compound	symmetry	method	hydrostatic pressure coefficient of the energy gap [meV/GPa]	calculated ∂Eg/∂(ln V) [eV]	calculated rate of change of the minimum vertical gap with the natural logarithm of volume [eV]	relative change in magnetic moment per unit volumetric strain, (dM/M)/(dV/V)	bulk modulus [GPa]
Cs2MoCl6	Fm-3m	r²SCAN+U+rVV10	-71.3	1.14	0.58	0.02	16.0